Simulation summary

[DFT-PBEsol] MgTe [F-43m]: static dielectric constant κ = 7.9 [measured: MgTe (β, wurtzite, P63mc): static permittivity = 6.1]
[DFT-PBEsol] AgYTe2 [C2/m] (remark: doubtful: it relaxed to a cell whose proportions differ from the given one's by over 8%): static dielectric constant κ = 27.7
[DFT (r2SCAN)] Mg2Si2P2SbAs [P1] (remark: doubtful): static dielectric constant κ = 11.3
[DFT-PBEsol] wolframite-type scandium tantalate, +2% uniaxial strain along [100]: static dielectric constant κ = 24.0
[DFT (r2SCAN)] Si2GeO6 [Cm]: static dielectric constant κ = 9.8
[r2SCAN+D3(BJ)] RaMgPH [P3m1], +1% biaxial strain in the (0001) plane, other dimensions held: static dielectric constant κ = 14.2
[DFT-PBEsol] CdPb3Se4 [C2/m] (remark: doubtful): static dielectric constant κ = 89.9
[DFT-PBEsol] Sr2ScBiO6 [R-3]: static dielectric constant κ = 52.3
[DFT-PBEsol] VLi3S2Se2 [Cmm2]: static dielectric constant κ = 4.5
[DFT-PBEsol] Cs4TlCl5 [I4]: static dielectric constant κ = 8.9
[DFT-PBEsol] CsRbTeF6 [P3], +1% biaxial strain in the (0001) plane, other dimensions held: static dielectric constant κ = 10.2
[DFT-PBEsol] AuCaF5 [P-1], +1% biaxial strain in the (001) plane, other dimensions held: static dielectric constant κ = 5.5
[r2SCAN+D3(BJ)] MgNaRbO2 [C2/c], +3% biaxial strain in the (001) plane, other dimensions held: static dielectric constant κ = 11.9
[DFT (r2SCAN)] ScSr2O3H [I4mm]: static dielectric constant κ = 30.0
[DFT (r2SCAN)] Cs2AgBiCl6 double perovskite [Fm-3m], -1.6% biaxial strain in the (001) plane: static dielectric constant κ = 10.8
[DFT-PBEsol] TaAgCs2Se4 [Fddd]: static dielectric constant κ = 7.5
[DFT-PBEsol] ceria (CeO2): static dielectric constant κ = 28.6 [measured: static permittivity = 26 (bulk)]
[r2SCAN+D3(BJ)] TaLaBa2O6 [C2/m], -3% biaxial strain in the (001) plane, other dimensions held: static dielectric constant κ = 26.8 [measured: unstrained Ba(La0.5Ta0.5)O3 (alloy): static permittivity = 37 (ceramic, microwave)]
[DFT (LDA)] beryllium oxide [P4_2/mnm], +4.5% uniaxial strain along [100]: static dielectric constant κ = 6.9 [measured: unstrained BeO (P63mc): static permittivity = 6.6 (microwave)]
[DFT-PBEsol] Ta2LuLaO8 [C2]: static dielectric constant κ = 21.7
[DFT-PBEsol] HfZr2S6 [C2/m] (remark: doubtful): static dielectric constant κ = 38.7
[DFT-PBEsol] AlInAg2O4 [P-3m1]: static dielectric constant κ = 10.3
[DFT (r2SCAN)] Be7CdS5Se3 [P3m1], +1.5% biaxial strain in the (0001) plane: static dielectric constant κ = 8.0
[DFT (r2SCAN)] In2ZnS2Te2 [P1]: static dielectric constant κ = 10.7